Simulation summary

| compound | method | remark | electronic reaction energy [eV] | reaction free energy with each gas at 1 bar (200 °C) [eV] | reaction free energy with each gas at 1 bar (300 °C) [eV] | reaction free energy with each gas at 1 bar (400 °C) [eV] |
|---|---|---|---|---|---|---|
| reaction Zn(C2H5)2(g) + MoO2Cl2(g) → Mo(s) + ZnCl2(g) + C2H6(g) + 2 CO(g) + 2 H2(g) | r²SCAN+rVV10//rev-vdW-DF2 | this method missed its lab check, putting depositions too far uphill | 2.31 | -0.57 | -1.07 | -1.57 |
| reaction RuCp2(g) + 15 H2(g) → Ru(s) + 10 CH4(g) | r²SCAN+rVV10//rev-vdW-DF2 | this method missed its lab check, putting depositions too far uphill | -13.36 | -8.24 | -7.66 | -7.02 |